Simulation summary

| Compound | Symmetry | Method | Remark | Heat of formation [eV atom⁻¹] | lab value |
|---|---|---|---|---|---|
| Mg4Sb2O | I4/mmm, no. 139 | TPSS | - | -1.05 | - |
| VTaGe4 | C2/m, no. 12 | DFT-HSE06 | - | -0.17 | - |
| CuInPbTe3Se | P1, no. 1 | r2SCAN+SOC | doubtful: it includes the strain energy of another functional's geometry | -0.26 | - |
| V3GaO6 | R3 | DFT-PBEsol | - | -2.17 | - |
| Cs2ZrBr6 | P-3m1, no. 164 | DFT (LDA) | - | -2.17 | Cs2ZrBr6 (Fm-3m): formation enthalpy = -1665 kJ/mol (298 K) |
| TiVS2Te2 | P-6m2 | DFT-HSE06 | doubtful: it includes the strain energy of another functional's geometry | -0.86 | - |
| ZrRuCoSi2 | I-4m2 | r2SCAN-L | - | -0.71 | - |
| CsRbGeCl4 | I4mm, no. 107 | DFT-HSE06 | - | -1.57 | - |